Calculated properties

formula; system; method; minimum H-Cu internuclear distance [Å]; QTAIM (Bader) atomic charge of the H solute [e]; expansion normal to the boundary relative to the clean boundary [Å]
H solutes at the symmetric Σ11 (113)[11̄0] tilt boundary in fcc Cu; interstitially segregated, 3.14 solute atoms per square nanometre; r²SCAN; 1.78; -0.28; 0.05